Compound  Space group  Case  experiment  Theory  Remark  Enthalpy of formation [eV/atom]
Zn3SnS4  I-42m  -  -  r2SCAN  -  -0.70
K3Cu3As2  R-3m  -  -  r2SCAN+rVV10  -  -0.38
TaPtSi  P63mc  -  -  LDA  -  -0.58
Ga2Al2BN5  Imm2  -  -  vdW-DF-C09  doubtful: it includes the strain energy of another functional's geometry  -1.13
ordered Cs0.5Rb1.5S  P-4m2  -  -  PBEsol  -  -1.05
PtPd6Cu  Fm-3m  -  -  HSE06  -  -0.07
AgZnGaAl2  I4mm  -  -  PBEsol  -  0.12
ZrTi2MoGe2  P4mm  -  -  optPBE-vdW  -  -0.46
SrMgAu2In2  P-3m1  -  -  PBEsol  -  -0.53
scheelite-type barium molybdate  -  -  formation enthalpy = -370 kcal/mol, or -2.67 eV/atom (298 K)  LDA  -  -2.88
Au3BiSe4  C2/m  -  -  PBEsol  -  -0.09
LaCuGa2Al  I-4m2  -  -  PBEsol  -  -0.54
InGaAlSb3  Pmm2  -  -  PBEsol+D3(BJ)  doubtful: it includes the strain energy of another functional's geometry  0.00
MoPtNi2  I-4m2  -  -  BEEF-vdW  -  -0.16
VMo  P4/nmm  4 + 4 superlattice  -  PBEsol  -  -0.05
HfAgGe  P-6m2  -  -  r2SCAN  -  -0.17